First-principles data

Crystal, System, Theory, Remark, Result
gaseous NiH(dmap), name: (1-dimethylamino-2-propoxo)hydridonickel, ωB97X-D3(BJ), -, zero-point energy 4.901 eV
gaseous In(SiCl3)Cl2⁺, "doublet, cation of: dichloro(trichlorosilyl)indium", ωB97X-D3(BJ), -, zero-point energy 0.232 eV; lowest harmonic wavenumber 11 cm-1; highest harmonic wavenumber 704 cm-1
gaseous RuMeCl, name: chloro(methyl)ruthenium, ωB97X-D3(BJ), a ground state's spin is unsure, zero-point energy 0.955 eV; highest harmonic wavenumber 3117 cm-1
gaseous PtI, name: platinum monoiodide, ωB97X-D3(BJ), -, zero-point energy 0.014 eV; harmonic wavenumber 227 cm-1
gaseous P(NH2)3⁺, "doublet, cation of: triaminophosphine", ωB97X-D3(BJ), -, zero-point energy 2.201 eV
gaseous Ti(SiH3)(OMe)3⁺, "doublet, rearranged, cation of: trimethoxo(silyl)titanium", ωB97X-D3(BJ), -, zero-point energy 4.185 eV
gaseous SiH2=NH, name: silanimine, ωB97X-D3(BJ), -, zero-point energy 0.811 eV; lowest harmonic wavenumber 571 cm-1; highest harmonic wavenumber 3640 cm-1
gaseous CoCl2(tmeda)⁺, "quintet, cation of: dichloro(tetramethylethylenediamine)cobalt", ωB97X-D3(BJ), -, zero-point energy 6.336 eV